Compound  System  Functional  Remark  Zn 1s XPS binding energy shift (initial-state approximation) referenced to the mean of all Zn sites in the defect-free film [eV]  Change in the atom's initial-state Zn 1s binding energy on introducing the defect [eV]
a-InGaZnO4  Zn atom (bonded to 5 O; 2.66 Å from the defect) at interstitial H (charge +1; as a hydroxyl; nearest metals Ga at 2.5 Å, Zn at 2.5 Å, Zn at 2.7 Å, Ga at 2.8 Å and Ga at 3.0 Å)  r²SCAN  not checked against measurements; a learned potential made the glass; includes a lasting rearrangement of the glass; without the cell's charged background, about 0.2 eV higher per unit of positive charge; with the core hole its sign may differ  -0.23  0.18